Simulation summary

ordered Zr3.5Ti0.5CN in Imm2 by DFT-PBEsol → bulk modulus 177 GPa
Au2AgGa in R-3m by DFT-PBEsol → bulk modulus 130 GPa
Y2PdGa in Amm2 by MACE-MPA-0 (machine-learned potential) → bulk modulus 66 GPa
PbCdSe2 in R-3m by DFT-PBEsol → bulk modulus 62 GPa
PbSi5C6 in C222 by DFT-PBEsol → bulk modulus 198 GPa
LaAgPt2In2 in Cccm by DFT-PBEsol → bulk modulus 118 GPa
Pd2Al3Sn in Pn-3m by DFT (r2SCAN) → bulk modulus 118 GPa
Au4AgIn in C2/m by DFT-PBEsol → bulk modulus 143 GPa
CsScS2 in P-3m1 by DFT-PBEsol → bulk modulus 50 GPa
ordered TiS1.5Te0.5 in P3m1 by HSE06+D3(BJ) → bulk modulus 48 GPa
ordered RuGe0.25Si0.75 in R3 by PET-OMat-S (machine-learned potential) → bulk modulus 187 GPa
LiRh2Mg in Fm-3m by GAM → bulk modulus 87 GPa
Ir2AgZn4 in Cmmm by DFT-PBEsol → bulk modulus 164 GPa
MgPdO3 in P6322 by SevenNet-l3i5 (machine-learned potential) → bulk modulus 101 GPa
MgAu2ZnSn in P3m1 by PET-MAD-S 1.6 (machine-learned potential) → bulk modulus 72 GPa
CaNi2Sn2O7 in I4/mmm by DFT-PBEsol (remark: not the ground state) → bulk modulus 155 GPa
CaMg3 in Fm-3m by DFT-PBEsol → bulk modulus 32 GPa
Sc2SnP in R-3m by hybrid DFT (HSE06) → bulk modulus 82 GPa
AgCdHgGaTe4 in I-4 by DFT (LDA) → bulk modulus 49 GPa
CaH2 in Fm-3m by DFT (r2SCAN) → bulk modulus 46 GPa
ordered Cs0.5Rb0.5PbI3 in Pmn21 by DFT (r2SCAN) → bulk modulus 13 GPa
TlZnInI2Br4 in C2 by DFT-PBEsol → bulk modulus 18 GPa
ordered In0.5Al0.5As0.75Sb0.25 in R3m by DFT-PBEsol → bulk modulus 57 GPa
Ba3OS2 in P-3m1 by DFT (LDA) → bulk modulus 58 GPa